DFT results

At the Eliashberg theory (on r²SCAN's linear response, with PBEsol's spin-orbit correction) level, rock-salt yttrium monobismuthide (Fm-3m, No. 225) shows a Sommerfeld constant from r2SCAN with any spin-orbit coupling correction included of 0.72 mJ/(mol K²), an anisotropic Eliashberg Tc (r2SCAN, with any spin-orbit correction) of 0.0 K, an electron-phonon interaction constant λ of 0.11, a superconducting Tc within the isotropic approximation to Eliashberg theory of 0.0 K, a λep⟨(ħω)²⟩ in r²SCAN, including any correction for spin–orbit coupling of 23 meV² and a logarithmic moment ω_log of the Eliashberg spectral function at the r2SCAN level, after any spin-orbit correction of 12.1 meV.
According to r²SCAN with the coupling to phonons, Sc2CuSi3 (Fmmm, No. 69) has a Sommerfeld constant from r2SCAN with any spin-orbit coupling correction included of 4.95 mJ/(mol K²).
According to r²SCAN with the coupling to phonons, La2Al2Ge3 (C2/m, No. 12) has a Sommerfeld constant from r2SCAN with any spin-orbit coupling correction included of 14.24 mJ/(mol K²).
According to r²SCAN with the coupling to phonons, Ba2CaRh (C2/m) (spin-orbit: if heavy) has a Sommerfeld constant from r2SCAN with any spin-orbit coupling correction included of 9.39 mJ/(mol K²).
At the Eliashberg theory (on r²SCAN's linear response, with PBEsol's spin-orbit correction) level, Th3Cd2C (Cmmm, No. 65) shows a Sommerfeld constant from r2SCAN with any spin-orbit coupling correction included of 12.03 mJ/(mol K²), an anisotropic Eliashberg Tc (r2SCAN, with any spin-orbit correction) of 1.1 K, an electron-phonon interaction constant λ of 0.56, a superconducting Tc within the isotropic approximation to Eliashberg theory of 1.1 K, a relative width of the superconducting gap distribution on the Fermi surface in r2SCAN, with any spin-orbit coupling correction of 46 % and a clean-limit λL (r2SCAN, SOC-corrected where applicable) of 77 nm.
At the r²SCAN with the coupling to phonons level, Ca2N (calcium subnitride) (R-3m, No. 166) shows a Sommerfeld constant from r2SCAN with any spin-orbit coupling correction included of 2.05 mJ/(mol K²).
According to Eliashberg theory (on r²SCAN's linear response, with PBEsol's spin-orbit correction), TiTe4 (P4/mcc) has a Sommerfeld constant from r2SCAN with any spin-orbit coupling correction included of 6.29 mJ/(mol K²), an anisotropic Eliashberg Tc (r2SCAN, with any spin-orbit correction) of 0.0 K, an electron-phonon interaction constant λ of 0.38, a superconducting Tc within the isotropic approximation to Eliashberg theory of 0.0 K, a λep⟨(ħω)²⟩ in r²SCAN, including any correction for spin–orbit coupling of 78 meV² and a logarithmic moment ω_log of the Eliashberg spectral function at the r2SCAN level, after any spin-orbit correction of 10.1 meV.
According to Eliashberg theory (on r²SCAN's linear response, with PBEsol's spin-orbit correction), V2PtC (P63/mmc, No. 194) has a Sommerfeld constant from r2SCAN with any spin-orbit coupling correction included of 6.95 mJ/(mol K²), an anisotropic Eliashberg Tc (r2SCAN, with any spin-orbit correction) of 0.0 K, an electron-phonon interaction constant λ of 0.311, an isotropic Eliashberg Tc (r2SCAN, SOC-corrected where applicable) of 0.0 K, a λep⟨(ħω)²⟩ in r²SCAN, including any correction for spin–orbit coupling of 407 meV² and a logarithmic average phonon frequency ω_log of 24.8 meV.